DFT results

* Ga2AsCl (Pmn21): PBE+D4 (remark: doubtful: the cell's symmetry or starting geometry may have kept it from a lower structure) formation energy -0.44 eV/atom
* CoAuGeSi (Pmn21): MACE-MPA-0 (machine-learned potential) formation energy -0.04 eV/atom